DFT results

- Zr(NMe2)4 adsorbed on amorphous HfO2 with 6.7 OH per nm², coverage 0.84 per nm², reacted: ZrC8H25N4 (with H from the surface, on Hf and O): RPBE-D3//r2SCAN+rVV10 (remark: not checked against measurements; one small patch, and a learned potential made the glass; other products may be lower) reaction energy for chemisorption from the gas, with reaction at the surface (negative = exothermic) -2.44 eV
- ZnEt2 adsorbed on Ir(111), with a quarter layer of O in fcc hollows (2×2), coverage 0.98 per nm², reacted: split into ZnC2H5 (on Ir) and C2H5 (on Ir), 1 Zn-C bond opened: rev-vdW-DF2 (remark: not checked against measurements) reaction energy for chemisorption from the gas, with reaction at the surface (negative = exothermic) -2.39 eV
- H₂S adsorbed at bare 4H-SiC (11-20), coverage 0.93 per nm², reacted: split into SH (on Si) and H (on C), 1 S-H bond opened: ωB97M-V//r2SCAN+rVV10 (remark: the same calculation in r2SCAN+rVV10 missed its lab check; other products may be lower) reaction energy for chemisorption from the gas, with reaction at the surface (negative = exothermic) -3.09 eV
- AlCl₃ adsorption on GaN(0001) with F coverage of three quarters relative to the top Ga atoms, coverage 0.95 per nm², reacted: split into AlCl2 (on F and Ga) and Cl (on Ga), 1 Al-Cl bond opened: RPBE-D3//r2SCAN+rVV10 (remark: not checked against measurements; the slab has an unscreened polarization field; counts from the monomer, though the vapour can be largely dimers; other products may be lower) reaction energy for chemisorption from the gas, with reaction at the surface (negative = exothermic) -3.27 eV
- Zr(NEt2)4 adsorbed on α-cristobalite SiO2(101) with 4.9 single silanols per nm², coverage 0.61 per nm², reacted: ZrC16H42N4 (with H2 from the surface, on O): rev-vdW-DF2//r2SCAN+rVV10 (remark: the same calculation in r2SCAN+rVV10 missed its lab check; other products may be lower) reaction energy for chemisorption from the gas, with reaction at the surface (negative = exothermic) -2.28 eV
- AlMe2Cl adsorbed on fluorinated wurtzite ZnO(10-10), with 11.9 F per nm², coverage 0.75 per nm², reacted: split into AlC2H6 (on F, O and Zn) and Cl (on Zn), 1 Al-Cl bond opened: HSE06-D3//r2SCAN+rVV10 (remark: not checked against measurements; counts from the monomer, though the vapour can be largely dimers; the surface is metastable, as it has a lower form; other products may be lower) reaction energy for chemisorption from the gas, with reaction at the surface (negative = exothermic) -2.14 eV
- SiCl₄ adsorbed on hydroxylated monoclinic ZrO₂(-111), with 2.3 terminal OH, 2.3 bridging OH and 2.3 H₂O per nm², coverage 0.75 per nm², reacted: split into SiCl3 (on O) and Cl (on Zr), 1 Si-Cl bond opened: HSE06-D3//r2SCAN+rVV10 (remark: not checked against measurements; other products may be lower) reaction energy for chemisorption from the gas, with reaction at the surface (negative = exothermic) -2.68 eV
- O₂ on an a-Si₃N₄ slab with 4.3 NH₂ and 4.3 NH per nm², coverage 0.86 per nm², reacted: split into O (on N) and O (on Si), 1 O-O bond opened: RPBE-D3//r2SCAN+rVV10 (remark: not checked against measurements; one small patch, and a learned potential made the glass; the surface is metastable, as it has a lower form; other products may be lower) reaction energy for chemisorption from the gas, with reaction at the surface (negative = exothermic) -0.20 eV
- AlMe3 adsorbed on bare anatase TiO2(001), coverage 0.78 per nm², reacted: split into AlCH3 (on O) and 2 × CH3 (on Ti), 2 Al-C bonds opened: HSE06-D3//r2SCAN+rVV10 (remark: not checked against measurements; the real surface's reconstruction is left out; counts from the monomer, though the vapour can be largely dimers; other products may be lower) reaction energy for chemisorption from the gas, with reaction at the surface (negative = exothermic) -4.28 eV
- Hf(MeCp)2Me(OMe) adsorbed on Si(100)-(2×1), with one Cl on each dimer atom, coverage 0.42 per nm², reacted: split into HfC13H17OCl (with Cl from the surface, unbound) and CH3 (on Si), 1 Hf-C bond opened: ωB97M-V//r2SCAN+rVV10 (remark: not checked against measurements; other products may be lower) reaction energy for chemisorption from the gas, with reaction at the surface (negative = exothermic) -1.99 eV
- SiBr₄ adsorbed on OH-terminated amorphous Al₂O₃ (7.2 OH nm⁻²), coverage 0.90 per nm², reacted: split into SiOHBr3 (with OH from the surface, unbound) and Br (on Al), 1 Br-Si bond opened: HSE06-D3//r2SCAN+rVV10 (remark: not checked against measurements; one small patch, and a learned potential made the glass; the surface is metastable, as it has a lower form; other products may be lower) reaction energy for chemisorption from the gas, with reaction at the surface (negative = exothermic) -1.88 eV
- SiH2(NEt2)2 adsorbed on bare Ru(0001), coverage 0.63 per nm², reacted: split into SiC8H20N2 (on Ru) and 2 × H (on Ru), 2 Si-H bonds opened: r2SCAN+rVV10 (remark: this method missed its lab check; other products may be lower) reaction energy for chemisorption from the gas, with reaction at the surface (negative = exothermic) -4.45 eV